Simulation summary

Q: What does PBEsol+SOC give for the (101) surface of U3Si (I4/mcm) (9.7 Å film)?
A: The work function is 3.68 eV.

Task: estimate the r2SCAN meta-GGA result for a (010) slab of Co2Sc7Se2 (Imm2) (6.9 Å film).
Answer: work function 3.92 eV

Task: estimate the DFT-LDA result for the (111) surface of Sc2Ni6B (Fm-3m) (4.3 Å film).
Answer: work function 4.42 eV

Task: estimate the DFT (PBEsol) result for the (110) surface of TaWN2 (Cmc21) (12.2 Å film).
Answer: work function 3.98 eV

Q: What does DFT (PBEsol) give for a (110) slab of GaCoRhNb (F-43m) (6.4 Å film)?
A: The work function is 4.48 eV.

Q: What does DFT (PBEsol) give for a (101) slab of AlRu3Ta2 (P4/mmm) (5.9 Å film)?
A: The work function is 4.02 eV.

Q: What does HSE06 hybrid DFT give for a (10-10) slab of GaMn3 (P6_3/mmc) (8.8 Å film) (remark: not the ground state; doubtful)?
A: The work function is 4.62 eV.

Task: estimate the HSE06 hybrid DFT result for a (100) slab of Bi2AuCa (I4/mmm) (4.7 Å film) (remark: doubtful).
Answer: work function 3.92 eV

Q: What does AM05 give for a (100)-oriented film of CuAgW (about 11 Å thick, with Ni for the outermost Ag)?
A: The work function is 4.19 eV.

Q: What does DFT (PBEsol) give for a (110) slab of In5NiPd4 (P4/mmm) (9.0 Å film)?
A: The work function is 4.56 eV.

Q: What does MS-PBEl give for a (010) slab of WRb2F4Cl2 (C2/m) (12.3 Å film)?
A: The work function is 2.49 eV.

Q: What does r2SCAN+rVV10 give for the (0001) surface of VRh3 (P63/mmc) (8.5 Å film)?
A: The work function is 5.16 eV.

Q: What does mBEEF give for a (110)-oriented film of CuPd8 (about 12 Å thick ({100} on the underlying cubic axes))?
A: The work function is 5.06 eV.

Q: What does vdW-DF3-opt1 give for a (001) slab of In6NiRh5 (P2/m) (13.7 Å film) (remark: doubtful: the k-mesh, or the interpolation on it, may be too coarse)?
A: The work function is 4.79 eV.

Q: What does r2SCAN meta-GGA give for the (110) surface of CaSc4Ga5 (P4/mmm) (7.1 Å film)?
A: The work function is 3.86 eV.

Task: estimate the DFT (PBEsol) result for a (110)-oriented film of CuFe2Zr3 (about 9 Å thick, with Ag for the outermost Cu).
Answer: work function 4.10 eV